Within r²SCAN, a (1 1 0)-oriented Rb₈ZrMo₆O₂₄ surface [C2/m] (outermost layer O, subsurface Rb and 2 O) is found to have an outer atoms move out from slab middle (O) of -0.12 Å.
Within r²SCAN, the (10-10) surface of Sc5Bi3S [P63/mcm] (ending in Bi over Sc) is found to have an outer atoms move out from slab middle (Bi) of 0.12 Å.
Within r²SCAN, a (1 0 0)-oriented Cr₂As surface [P4/nmm] (outermost layer Cr₂As, subsurface Cr₂As) is found to have an outer atoms move out from slab middle (As) of 0.06 Å.
a (1 1 2)-oriented CaBe2Ge2-type LaNi₂As₂ surface (outermost layer NiAs, subsurface La₂Ni₂As₂) was studied in r²SCAN, where its outer atoms move out from slab middle (As) equals -0.14 Å and its outer atoms move out from slab middle (Ni) equals -0.43 Å.
Within r²SCAN, a (1 1 0)-oriented AgGaCr₄S₈ surface [F4̄3m] (outermost layer S (out of CrS), subsurface Cr (out of CrS), S, AgGaCr₂S₄, S and CrS) is found to have an outer atoms move out from slab middle (S) of -0.14 Å.
Within r²SCAN, a (0001)-oriented LaInTeO₆ surface [P3̄1c] (outermost layer half a layer of La, subsurface 3 O) is found to have an outer atoms move out from slab middle (La) of -0.61 Å.
Within r²SCAN, a (112̄0)-oriented NaMn(CN)₃ surface [R3̄] (outermost layer N (out of CN₂), subsurface C, N, CN (out of CN₂), C, Na₂Mn₂, C and CN₂) is found to have an outer atoms move out from slab middle (N) of 0.49 Å.
Within r²SCAN, the (101) surface of MgBeS2 [I-42d] (ending in half a plane of S over Mg) is found to have an outer atoms move out from slab middle (S) of 0.16 Å.
a (0 0 1)-oriented HfRh₄Zn₂Ga surface [P4/mmm] (outermost layer half a layer of ZnGa, subsurface 2 Rh) was studied in r²SCAN, where its outer atoms move out from slab middle (Zn) equals -0.07 Å and its outer atoms move out from slab middle (Ga) equals -0.40 Å.
Within r²SCAN, a (2 0 1)-oriented Mn₂FeB₂ surface [P4/mbm] (outermost layer B, subsurface Mn) is found to have an outer atoms move out from slab middle (B) of -0.08 Å.
a (1 0 0)-oriented L10 iron palladium surface (outermost layer half a layer of Fe, subsurface Pd) was studied in r²SCAN, where its outer atoms move out from slab middle (Fe) equals -0.24 Å.
a (0 1 0)-oriented In₂SiS₃ surface [P1̄] (outermost layer In, subsurface InS₂) was studied in r²SCAN+rVV10, where its outer atoms move out from slab middle (In) equals -0.11 Å.